crystal	system	method	remark	E$_{seg}$ (best site, relative to the matching site in bulk TiSi$_{2}$, negative if bound) [eV]
B replacing Si at the (011) twin boundary of C54-type TiSi$_{2}$	0.88 solute atoms per nm², axes named a < b < c	RPBE	not checked against measurements	-0.55